Simulation summary

| formula | symmetry | theory | bulk modulus B_0 [GPa] |
|---|---|---|---|
| orthorhombic Au3TaSe2Te2 | Cmm2, No. 35 | DFT-PBEsol | 34 |